DFT results

[ωB97M-V//ωB97X-D3(BJ)] gas-phase dissociation AlMe2(CF3) → AlMe2 + CF3 (remark: not checked against measurements): bond dissociation energy D_0 = 3.70 eV
[rev-vdW-DF2] triclinic molybdenum pentachloride (MoCl₅) (P1̄, #2) (remark: has imaginary modes; open d shells are described poorly without a U): ΔE(P21/c − this structure) = 0.003 eV per atom, ΔE(Pnma − this structure) = 0.002 eV per atom
[rev-vdW-DF2] SiH₂I₂ adsorbed on the O-precovered (12.1 nm⁻²), Si-terminated (112) surface of tetragonal MoSi₂, 1.24 nm² cell (remark: the surface itself rearranges; the layer has a lower arrangement that the search missed; may include a further rebuilding of the surface): shortest I–Si bond length between adsorbate and surface = 2.89 Å, length of the longest I-Si bond within the adsorbed species = 2.52 Å, length of the longest Si-H bond within the adsorbed species = 1.49 Å
[harmonic transition-state theory on RPBE//rev-vdW-DF2] SiF₄(ads) → SiF₃(ads) + F(ads) on Si-terminated NbSi₂(101̄2): log10(k_f/s⁻¹) at 200 °C = 2.4, log10(k_f/s⁻¹) at 300 °C = 4.0, log10(k_f/s⁻¹) at 400 °C = 5.1, common logarithm of the rate constant of the back reaction in s⁻¹ per site, at 300 °C and unit coverages = 4.6, common logarithm of the reaction probability per molecule striking the surface from the gas at 300 °C = -11.8
[ωB97M-V//ωB97X-D3(BJ)] the gas-phase dissociation TiH(NHMe)3⁻ → TiH(NHMe)2⁻ + NHMe (remark: not checked against measurements): D(0 K) = 3.73 eV
[DFT (r2SCAN)] oxygen vacancy near the a-Al₂O₃/a-In₃GaZn₂O₈ interface, 0.1 Å into the amorphous In3GaZn2O8 from interface 1, at a site bonded to 1 Al + 1 Ga + 1 In, Fermi level at the VBM of amorphous In3GaZn2O8, against O2 molecules (remark: one site in one model; not checked against measurements): E_form(q = +1) = 2.64 eV, E_form(q = 0) = 4.27 eV
[r2SCAN-D4/SMD//B3LYP-D4] aqueous-phase silicon–nitrogen bond hydrolysis assisted by H₂SO₄ in silicon nitride modeled as the Si(NHSiH₃)₂F-NHSiH₃ cluster, 3 further explicit waters, etchant at 1 mol/L, its parts already together, an alternative to the lowest path found, associative path (remark: this method missed its lab check; rough, as a constrained structure stands in for a saddle; ωB97M-V's Si-N barriers are far below those from measured etch rates): ΔG‡(25 °C, largest rise from reactants or any earlier minimum) = 65.1 kJ/mol
[r2SCAN on r2SCAN+rVV10 geometries] freestanding Hf₀.₅Zr₀.₅O₂ membrane with (001) faces and 2 cation layers, derived from the polar oIII polymorph (Pca2_1), polar axis c, Hf and Zr in alternate planes, with 1 × (OH⁻ added on the positive face and H⁺ added on the negative face) per 26 Å² cell (remark: not checked against measurements; it may have no barrier to the lower form; sensitive to the arrangement of H; only metastable): E_vac(P+ face) − E_vac(P− face) = 0.38 eV
[r2SCAN+rVV10] Ca and Hf co-doped wurtzite Al₀.₆₇Sc₀.₃₃N (2.08% and 2.08% of cation sites, respectively), stress-free, one quasi-random Al30Sc16HfCaN48 cell, uniform polarization reversal through the layered hexagonal structure: average volume per cation in the transition-state structure = 22.44 Å3, axial ratio c/a of the saddle-point configuration = 1.292, calculated E_gap (at the transition state) = 2.07 eV
[r2SCAN+rVV10//rev-vdW-DF2] solid C6H20N4Si (SMILES CN(C)N[Si](C)(C)NN(C)C), molecular crystal, space group P-1, 2 formula units per primitive cell (remark: the same calculation in rev-vdW-DF2 missed its lab check on differences between like compounds; melting and decomposition are ignored; a very soft mode may overstate the entropy and pressure): base-10 logarithm of the vapor pressure in Pa at -25 °C = -1.1, base-10 logarithm of the vapor pressure in Pa at 25 °C = 2.1, base-10 logarithm of the vapor pressure in Pa at 75 °C = 4.4, sublimation point at 1 Torr = 299 K
[RPBE//r2SCAN+rVV10] InF₃(011̄2), reaction In(OCH3)* + F* + Si(CH3)3(OCH3)(g) → In(OCH3)2* + SiF(CH3)3(g) at a top In atom (originally bonded to 6 F), 1.17 nm² cell (remark: not checked against measurements): energy of reaction for ligand uptake = -0.10 eV
[ωB97M-V//ωB97X-D3(BJ)] the gas-phase dissociative ionization e⁻ + SnBrI → SnBr⁺ + I + 2 e⁻ (remark: not checked against measurements): minimum energy thermochemically required for the reaction at 0 K = 9.66 eV
[ωB97X-D3(BJ)] gaseous Rh(O)H, name: hydridooxorhodium: charge on the Rh atom from Hirshfeld population analysis (HPA) = 0.38 e, charge on the O atom from Hirshfeld population analysis (HPA) = -0.29 e, charge on the H atom from Hirshfeld population analysis (HPA) = -0.09 e, Hirshfeld spin on Rh = 1.28, Hirshfeld spin on O = 0.74, Hirshfeld spin on H = -0.02
[r2SCAN+rVV10] wurtzite ZnO with Mg on 25% of the cation sites, with the dopants filling whole columns along c, stress-free, Zn36Mg12O48 cell (remark: not checked against measurements): piezoelectrically stiffened longitudinal sound velocity along the c axis = 6.77 km/s
[r2SCAN ΔSCF on r2SCAN+rVV10 geometries] Rh(111) (clean surface), surface Rh atom (bonded to 9 Rh, and to N of the adsorbate; 0.1 Å above the adsorbate-free surface's top heavy atom; one of 4 alike) beside reacted Sn(NMe2)4 (split into C6H18N3Sn (on Rh) and C2H6N (on Rh)), coverage 1.01 per nm² (remark: its lab check passed, but had no case like this; other products may be lower): BE(Rh 3d5/2) relative to the Fermi edge with single-line experimental calibration = 307.09 eV, Rh 3d5/2 CLS relative to the substrate component = -0.13 eV, Rh 3d5/2 BE shift from the substrate line (initial-state part only) = -0.27 eV, Rh 3d5/2 final-state shift vs. the substrate line = 0.14 eV
[HSE06 on r2SCAN geometries] monoclinic β-Ga₂O₃ (C2/m) with 2.78% of the O atoms replaced by H (1.6×10²¹ cm⁻³), periodic array of neutral dopants, site beside 3 Ga (1 of them tetrahedral), at the undoped r2SCAN lattice, site symmetry m, no spin-orbit coupling (remark: not checked against measurements): calculated band gap E_g of the undoped host = 4.149 eV